First-principles data

Q: What does HSE06 give for Ba6BiB3S12 (P2_1/c) (based on the r²SCAN-rVV10 crystal structure)?
A: The calculated minimum direct energy gap is 3.46 eV.

Task: estimate the HSE06 result for brucite Mg(OH)2 (P-3m1).
Answer: calculated minimum direct energy gap 6.12 eV

Q: What does HSE06+D3 give for zinc-blende AlAs (F-43m)?
A: The calculated minimum direct energy gap is 3.16 eV.
Experimentally, it has a smallest direct gap of 2.95 eV (cubic).

Q: What does PBE0 give for Tl2SnS3 (C2/m)?
A: The calculated minimum direct energy gap is 2.36 eV.
Measurements on Tl2SnS3 (C2/m) find a band gap of 1.44 eV (monoclinic).

Task: estimate the HSE06 with spin-orbit coupling result for high-temperature Ru2Ge3 (geometry: r2SCAN).
Answer: calculated minimum direct energy gap 0.77 eV
As measured, it has a band gap of 0.34 eV (high-temperature, thermal gap).

Task: estimate the vdW-DF-cx result for rock-salt MnO (Fm-3m).
Answer: calculated minimum direct energy gap 1.30 eV

Q: What does BEEF-vdW give for LiNbO3-type LiTaO3?
A: The calculated minimum direct energy gap is 3.95 eV.
When it is measured, the smallest direct gap is 4.9 eV (298 K).

Q: What does HSE06+D3 give for γ-InSe (R3m)?
A: The calculated minimum direct energy gap is 1.13 eV.
As measured, it has a smallest direct gap of 1.35 eV (rhombohedral).